Calculated properties

1. BaWS4 (space group I41/a): r²SCAN+rVV10 E above hull 102 meV per atom, cohesive energy (E_coh) 5.03 eV/atom, theoretical density 4.42 g/cc, formation energy E_f calculated with spin–orbit coupling (SOC) -1.195 eV/atom
2. CuTcBr6 (space group C2/m): r²SCAN+U+rVV10 E above hull 35 meV per atom, theoretical density 4.95 g/cc